Computed values

At the harmonic transition-state theory on optB88-vdW//rev-vdW-DF2 level, the reaction NH3* → NH2* + H* on Rh(111) precovered with 4.0 Cl per nm² (1.01 nm² cell) (remark: the same calculation in rev-vdW-DF2 missed its lab check on clean surfaces' barriers) shows a log10 of the forward rate constant in s⁻¹ (200 °C) of -2.0, a log10 of the forward rate constant in s⁻¹ (300 °C) of 0.5, a log10 of the forward rate constant in s⁻¹ (400 °C) of 2.4, a log10 of the backward rate constant in s⁻¹ (300 °C, per site at unit coverages) of 4.6 and a log10 of the reaction probability per collision from the gas (300 °C, if the layer doesn't block it) of -6.0.
According to r²SCAN+rVV10//rev-vdW-DF2, Ni2Al3(01-11) in P-3m1 (outer planes as cut: Ni/Al/Al/Ni at depths of 0.0/0.4/1.4/1.8 Å, axes: 4.0 × 4.0 × 4.9 Å) (remark: not checked against measurements) has a surface energy (at mid-range chemical potentials) of 2.91 J/m2.
According to HISS, N on O's site in amorphous In-Ga-Zn oxide (In:Ga:Zn = 2:1:3) (at an O site originally bonded to Zn at 1.88 Å, Zn at 1.92 Å, In at 2.04 Å, Fermi level at the conduction band minimum, against ½N2 and ½O2) (remark: a learned potential made the glass; not checked against measurements, and a related check on crystals missed; a single hole may be bound too weakly; one site in one model) has a formation energy (charge 0) of 4.58 eV.
At the HSE06-D3(BJ)//r²SCAN+rVV10 with a CCSD(T) cluster correction level, the etch step (*Si)(*SiH)2SiF + HCl(g) → (*SiH)2SiClF + *SiH (HCl breaking the Si-Si back bond) on Si(110), with one H on each top Si atom (1.25 nm² cell) (remark: r2SCAN+rVV10 missed its lab check on barriers) shows an activation barrier (from the adsorbed state) of 2.42 eV, a transition-state energy (relative to the separated reactants) of 2.19 eV and a reverse barrier of 2.77 eV.
At the PBE0-D3(BJ)/SMD//B3LYP-D4 with no outer waters level, the aqueous half-reaction [MoF3(OH)(H2O)2] + H⁺ + e⁻ ⇌ [MoF3(H2O)3] (remark: the same calculation in ωB97M-V/SMD missed its lab check; the method's mean absolute error on like measurements is 0.38 V) shows a standard reduction potential vs SHE of -0.14 V.
At the DFT-r2SCAN level, an O atom (bonded to 1 In and 2 Ga; 2.78 Å from the defect) at an O vacancy holding two H (charge 0; as two H on metals; the missing O was bonded to 3 In and 1 Zn; nearest metals Zn at 1.9 Å, In at 2.2 Å, In at 2.2 Å, In at 2.3 Å and Zn at 3.0 Å) in InGaZnO4 in the amorphous phase (remark: such values missed their lab check; a learned potential made the glass) shows a quadrupole coupling C_Q of ¹⁷O of 3.37 MHz and a field-gradient asymmetry η of 0.82.
According to optB88-vdW//rev-vdW-DF2, the reaction Cu(iPr-amd)* → Cu* + iPr-amd* on Al-terminated θ-CuAl2(001) precovered with 3.8 CH3 per nm² (1.83 nm² cell, iPr-amd: N,N'-diisopropylacetamidinate) (remark: the same calculation in rev-vdW-DF2 missed its lab check on clean surfaces' barriers; the surface itself rearranges; the layer rearranges into a lower form than its reference; the search may have missed a lower arrangement of the layer) has an activation barrier from the adsorbed reactant of 0.75 eV, an energy of the transition state relative to the gas-phase reactant of -3.98 eV and an energy of the transition state less that on the clean surface, both relative to the gas of -0.12 eV.
At the DFT-r2SCAN level, one additional O atom incorporated in an amorphous W36Si14N50 matrix (in one cell, at the highest saddle of the easiest endless path, with nearby atoms Si 1.80, W 2.03, W 2.13 Å away) (remark: a learned potential made the glass) shows a Bader charge of O of -1.34 e, a rough partial volume of O of 1.8 Å³, a change in the cell's magnetic moment on adding O of 0.27 μB and a largest displacement of a host atom (one of N) of 0.41 Å.
According to PBE0-D3(BJ) on r²SCAN+rVV10 geometries, the reaction Hf-O + CH3OH → Hf-OCH3 + H-O of one molecule with one Hf-O bond in HfO2 glass (at one 2.4 Å bond chosen for a low-lying TS, where the attacked Hf has 6 O neighbors and the leaving O has 4 Hf, at 88°, 122° and 132° to the bond) (remark: a learned potential made the glass) has a calculated gap of the cell at Γ (before the molecule comes) of 6.44 eV and a calculated gap of the cell at Γ (with the molecule beside it, before it reacts) of 6.41 eV.
According to DFT-r2SCAN, oxygen interstitial at the coincident-site interface joining NiAl(110) to the Si-terminated 3C-SiC(111) face (areal solute density 1/1.16 nm⁻², commensurate 10:14 surface cells, θ = 10.9°, ε(SiC) = 1.4%, -0.6%) (remark: this method missed its lab check; an idealized interface, with no sites tried inside the SiC; includes a transfer of charge that parted faces wouldn't have) has a Rice-Wang change in the work of separation per solute atom (negative if embrittling) (solute on the SiC fracture surface) of 0.03 eV and a change in the work of separation per area (solute on the SiC fracture surface) of 0.00 J/m².
At the binary-encounter-Bethe (BEB) theory on Hartree-Fock orbitals with an ωB97M-V threshold level, gaseous PbCl (name: lead monochloride) (remark: not checked against measurements; too low, as an outer core shell is left out) shows a total electron-impact ionization cross section at 50 eV of 7.96 Å², a total electron-impact ionization cross section at 70 eV of 7.81 Å², a total electron-impact ionization cross section at 100 eV of 7.13 Å², a total electron-impact ionization cross section at 200 eV of 5.18 Å², a total electron-impact ionization cross section at 500 eV of 2.83 Å² and a total electron-impact ionization cross section at 1000 eV of 1.67 Å².
At the RPBE on rescaled r²SCAN geometries level, a free-standing 1.28 nm diameter [001] nanowire of MoSi2 in I4/mmm (75 atoms per repeat, as Mo25Si50) (remark: functionals differ widely on its moments; its moments gain little, and may vanish with more k-points) shows a density of states at the Fermi level of 0.373 states/(eV atom).
According to DFT-r2SCAN, the Σ59 (553)[1-10] symmetrical tilt grain boundary in face-centered cubic gold has a radius of the largest interstitial hole, to the nearest nucleus of 2.28 Å.
According to B2GP-PLYP-D3(BJ)//ωB97X-D3(BJ), the gas-phase ion-pair formation e⁻ + Ru(allyl)(CO)3 → Ru(allyl)(CO)2⁻ + CO⁺ + e⁻ (remark: not checked against measurements) has a thermochemical threshold energy at 0 K of 13.14 eV.
According to PBEsol ΔSCF on r²SCAN+rVV10 geometries, a surface Ru atom (bonded to O and 9 Ru, and to P of the adsorbate; 1.0 Å below the adsorbate-free surface's top heavy atom; one of 2 alike) beside reacted PH3 (split into PH2 (on Ru) and H (on Ru)) on O(2×2)/Ru(0001) surface with hcp-site O at 1/4 ML coverage (0.99 nm⁻² coverage) (remark: its lab check passed, but had no case like this; other products may be lower) has a core-level Ru 3d5/2 binding energy (from the Fermi level, calibrated to one measured line) of 280.03 eV and a core-level Ru 3d5/2 binding-energy shift (relative to the substrate's own line) of 0.04 eV.
According to rev-vdW-DF2, the band of the bend of OH bonded to Si (mixed with the Si-O stretch of OH bonded to Si; motion of the slab's own bonds; the higher in wavenumber of 2 such; one mode per cell) at the reacting site before the step O-H* + Si(nPr)Cl3 → O-Si(nPr)Cl2* + HCl on amorphous SiO2 surface model (OH coverage = 4.1 nm⁻²) (cell area 1.5 nm²) (remark: not checked against measurements; one small patch, and a learned potential made the glass; less sure, as it couples to atoms that were held) has an infrared intensity (per cell, field normal to the surface) of 87 km/mol.
According to DFT-r2SCAN, InGaZnO4 (R3m) with Nb on 25% of the Ga sites (3.1×10²¹ cm⁻³) (crystal with Ga and Zn in separate layers, periodic array of neutral dopants, at the undoped r2SCAN lattice, site symmetry m, no spin-orbit coupling) (remark: not checked against measurements; another form is close in energy, and other methods may prefer it; dopant states pin the Fermi level, so the carrier count is an estimate) has a Fermi level above the conduction band edge (undoped host with as many electrons in rigid bands) of 1.785 eV and a density of states at the Fermi level (undoped host with as many electrons in rigid bands) of 2.9e+21 per eV per cm³.
According to r²SCAN+rVV10, wurtzite AlN with Mg on 12.5% of the cation sites and Mo on 4.17% of the cation sites (stress-free, one quasi-random Al40Mg6Mo2N48 cell, lowest unconstrained path found for polarization reversal in 48 formula units) (remark: not checked against measurements) has a switching barrier of 73.6 meV per formula unit.
According to HSE06 on r²SCAN geometries, 3C-SiC (space group F-43m) doped with 3.0×10²¹ cm⁻³ Ga occupying 6.25% of the Si sites (periodic neutral impurities, r2SCAN lattice of the undoped host, spin-orbit coupling neglected) (remark: not checked against measurements) has a band velocity relative to the undoped band's (corrected for the array's band folding, at the Fermi surface) of 1, a spectral weight kept by the unfolded band (at the Fermi surface) of 71 %, a share of the band on Ga (at the Fermi surface) of 7.9 % and a share of the band on the replaced atom before doping (at the Fermi surface) of 1.8 %.
According to DFT-HSE06, Zn on Ge's site in alpha-quartz GeO2 in P3121 (remark: this charge state isn't settled) has a distance from the Zn atom to its nearest neighbour, O (charge -2) of 1.92 Å and a displacement of the Zn atom from the lattice site (charge -2) of 0.14 Å.
According to DFT-r2SCAN, an isolated 4.97 nm thick (111) slab of NiSi2 in Fm-3m ([10-1] transport at 300 K, 48 atomic layers, two Si-terminated surfaces with an as-cut outer Si–Ni interlayer distance of 0.78 Å) (remark: not checked against measurements) has a ballistic conductance per width of 30.2 G₀/nm, a ballistic conductance per cross-sectional area of 0.471 ×10¹⁵ S/m², a ratio to the bulk's ballistic conductance per area of 0.854 and a ratio to the bulk's conductivity (at the same constant relaxation time) of 0.706.
According to r²SCAN+rVV10, an isolated slab of 3 cation layers cleaved from bulk α-Ga2O3 (corundum, R-3c) along the (01-12) plane (indexed with a = 5.0 Å, b = 5.0 Å, c = 13.4 Å, no adsorbates) (remark: not checked against measurements) has a mean bond length in cation layer 1 (counted from the face with the higher vacuum level) of 1.876 Å, a mean bond length in cation layer 2 (counted from the face with the higher vacuum level) of 1.984 Å and a mean bond length in cation layer 3 (counted from the face with the higher vacuum level) of 1.930 Å.
At the ωB97X-D3(BJ) level, gaseous BMe2(iPr) (name: isopropyldimethylborane) shows a Hirshfeld charge on the B atom of 0.19 e, a Hirshfeld charge on each methyl ligand of -0.07 e and a Hirshfeld charge on the isopropyl ligand of -0.06 e.
According to LAK on r²SCAN geometries, an O atom (bonded to 5 In; 3.69 Å from the defect) at interstitial H (charge -1; as a hydroxyl; nearest metals Zn at 2.5 Å, Zn at 2.6 Å, In at 2.6 Å, In at 2.6 Å and In at 2.8 Å) in a-In-Zn-O (cation ratio In:Zn = 2:1) (remark: such values missed their lab check; a learned potential made the glass; it may ionize in a larger cell; metals trap two of the electrons, and in HSE06 such forms are almost never as stable as charge +1; includes a lasting rearrangement of the glass) has a quadrupole coupling C_Q of ¹⁷O of 2.97 MHz.